Computed values

rev-vdW-DF2 predicts that CdMg5S6 in Cmm2 (remark: doubtful: the gap is so narrow that the bands may be inverted) has a direction-averaged hole mass m_h (harmonic mean) of 0.568 mₑ. GW (G0W0@PBE) predicts that tetragonal ZrO2 (-1.2% biaxial strain in the (001) plane) has a computed lowest direct band-gap energy E_dir of 5.789 eV. In experiments on ZrO2 (tetragonal, P42/nmc), the smallest direct gap is 5.87 eV (film, nanostructure, 5 nm layers in Al2O3 nanolaminate, Al2O3 absorption subtracted, optical transmission and reflection). GGA-PBE gives MnTe in P63/mmc (+2% biaxial strain in the (11-20) plane) a magnetic moment per atom of 0.00 Bohr magnetons per atom. SevenNet-l3i5 (machine-learned potential) predicts that TaSi7C4Ge4 in P3m1 has an atomic volume of 15.1 Å3/atom. PET-MAD-S 1.6 (machine-learned potential) predicts that ordered Ge0.25Si0.75O2 in Immm (-0.75% biaxial strain in the (001) plane) has an atomic volume of 8.1 Å3/atom. rigid-ion Morse (force field) gives cubic SrTiO3 in Pm-3m (+2% uniaxial strain along [110], other dimensions held) a lowest zone-centre optic mode frequency (negative when imaginary) of 154.0 cm⁻¹. MS2 gives InAgSe in P4/mmm (at 15 GPa) a D(E) averaged from about 0.2 eV below to about 0.2 eV above E_F of 0.320 states/eV per atom and a Fermi-surface average of v_F of 8.494 10⁵ m/s. GGA-PBEsol predicts that cubic BAs in F-43m has a nearest-neighbor distance averaged over all atoms of 2.065 angstrom, a cell parameter a of 4.769 angstrom and a mean distance between the boron site and the 4 closest atoms of 2.065 angstrom. When it is measured, a = 4.777 Å. r²SCAN gives PtTeSe in P3m1 a D(E) averaged from about 0.2 eV below to about 0.2 eV above E_F of 0.295 states/eV per atom and a Fermi-surface average of v_F of 5.444 10⁵ m/s. rev-vdW-DF2 gives a nanosheet of ordered GeSe0.5Te0.5 (+2% uniaxial strain in its plane, at right angles to a shortest lattice vector, other dimensions held) an effective mass of electrons of 0.37 mₑ. GGA-PBEsol gives NiAl6 in R-3m (-3.6% biaxial strain in the (0001) plane) a D(E) averaged from about 0.2 eV below to about 0.2 eV above E_F of 0.381 states/eV per atom, a strain energy of 25.73 meV atom⁻¹ and an avg. in-plane stress (+ = tension) of -7.976 GPa. r²SCAN predicts that MnCoPd3Ni3 in P-4m2 (-1% biaxial strain in the (001) plane) has a magnetic moment per atom of 1.15 Bohr magnetons per atom.